## Tl₂YPuS₄ [P2/m]
r²SCAN+rVV10 results
electron mass (along b): 4.5 m_e
electron mass (along a): 6.9 m_e

## RbCeCuCl₆ [P-1]
r²SCAN+rVV10 results
volume: 30.9 Å³ per atom

## Sr₂Zn₃(PO₄)₂(TeO₃)₂ [P2₁/c]
DFT-r2SCAN results
shear modulus: 35.0 GPa
Young's modulus: 90.1 GPa
Poisson ratio: 0.29
density: 4.83 g/cm³
hydrostatic bulk modulus: 67.8 GPa
universal anisotropy index: 0.39

## YSc₂AgC [P4/mmm]
DFT-r2SCAN results
unscreened plasma energy of free electrons: 2.86 eV
least unscreened plasma energy over polarisations: 1.89 eV
lowest plasmon: 12.70 eV
sunlight absorbed by an opaque piece: 54 %
daylight through a 10 nm film: 30 %
width of hyperbolic range: 0.00 eV